DFT results

We ran r²SCAN+D4 on C6H4ClNO in #4 (at 0.5 GPa) (remark: doubtful) and found that its direction-averaged hole mass mh (harmonic mean) is 6.487 mₑ. We ran CHGNet 0.3.0 (machine-learned potential) on GaCoF6 in #148 (ε_[0001] = -1.5%, uniaxial) and found that its elastic strain energy is 0.354 meV per atom and its uniaxial tensile stress (negative in compression) is -0.638 GPa. We ran PBEsol on BaSr2MgBi2O in #107 and found that its heat of formation is -1.29 eV/atom. We ran PET-OMat-S (machine-learned potential) on NbCr3C4 in #221 (-1% biaxial strain parallel to (001)) and found that its atomic volume is 9.4 Å3/atom. When Y3LuC3 in Cc is calculated with AM05, the direction-averaged hole mass mh (harmonic mean) is 0.167 mₑ. When ScGaTa2O8 in Cm is calculated with PBEsol, the calculated minimum vertical band gap is 4.247 eV. We ran HSE06 on TaNbVWTe8 in #8 ((100) biaxial strain, ε∥ = +4.5%, ε⊥ = 0) and found that its near-Fermi-level density of states (DOS, window half-width ≈ 0.4 eV) is 0.259 states/eV per atom, its spin polarization near the Fermi level is 2.86 % and its largest local magnetic moment (spin contribution) is 2.071 μ_B. We ran r²SCAN-L on ZrSn2O6 in #162 (remark: doubtful) and found that its direction-averaged hole mass mh (harmonic mean) is 1.377 mₑ. When Ni2GeS4 in #227 ((001) biaxial strain, ε∥ = +3%, ε⊥ = 0) is calculated with PET-OMat-S (machine-learned potential), the elastic strain energy is 14.47 meV per atom and the average in-plane normal stress (+ tensile, − compressive) is 4.275 GPa. When K2TaBr6 in #225 is calculated with LDA, the near-Fermi-level density of states (DOS, window half-width ≈ 0.2 eV) is 0.736 states/eV per atom. When Na2AuCoO4 in #6 (at 2 GPa) is calculated with r2SCAN, the largest local magnetic moment (spin contribution) is 1.591 μ_B. When Sr4TiCoO8 in Cmmm is calculated with HSE06, the net magnetization is 0.07 μB/atom. When Pt2Ni3B2 in #12 (at 1.5 GPa) is calculated with r2SCAN, the a is 8.005 Å, the lattice parameter b is 3.019 Å, the lattice parameter c is 6.534 Å, the crystallographic density Dx is 13.38 g cm⁻³, the ⟨dNN⟩ is 2.093 Å and the shortest Pt–X distance (X in the first shell) is 2.217 Å. We ran PBEsol on tetragonal lanthanum orthovanadate in #141 (+1.5% biaxial strain parallel to (001)) and found that its elastic strain energy is 3.493 meV per atom and its average in-plane normal stress (+ tensile, − compressive) is 2.671 GPa. When CrTe (NiAs type, P63/mmc) is measured, the ordered moment is 2.45 μB (for Cr). When chromium(II) telluride in #119 is calculated with PBEsol+SOC (remark: not the ground state), the near-Fermi-level density of states (DOS, window half-width ≈ 0.4 eV) is 0.513 states/eV per atom, the largest local magnetic moment (spin contribution) is 3.589 μ_B and the maximum absolute site-resolved orbital moment m_orb is 0.025 μ_B. When ZrAu2Al in #194 (-0.8% biaxial strain parallel to (0001)) is calculated with LAK, the calculated E_gap is 0.00 eV. We ran PBEsol on ZrTiCo2 in #225 (remark: without LO-TO splitting) and found that its highest-frequency Γ mode without LO–TO splitting is 245 1/cm. When LuN2 in #225 is calculated with HSE06, the atomic volume is 12.9 Å3/atom. We ran CHGNet 0.3.0 (machine-learned potential) on Nb2NiPt in #10 (+1.5% biaxial strain parallel to (001)) and found that its elastic strain energy is 5.351 meV per atom and its average in-plane normal stress (+ tensile, − compressive) is 1.524 GPa. When Hf2OsPdP2 in P-4m2 is calculated with PET-OMat-S (machine-learned potential) (remark: without LO-TO splitting), the highest-frequency Γ mode without LO–TO splitting is 283 1/cm. We ran r2SCAN on Ba4Sn3O10 in I4/mmm (remark: doubtful) and found that its direction-averaged hole mass mh (harmonic mean) is 1.427 mₑ. We ran HSE06 on Lu3HfN4 in #65 and found that its near-Fermi-level density of states (DOS, window half-width ≈ 0.2 eV) is 0.108 states/eV per atom. We ran HSE12s on K2SiAsP in #46 and found that its calculated minimum vertical band gap is 2.275 eV. We ran LDA on HfVSe2Te2 in #8 and found that its spin polarization near the Fermi level is 71.33 % and its largest local magnetic moment (spin contribution) is 1.456 μ_B.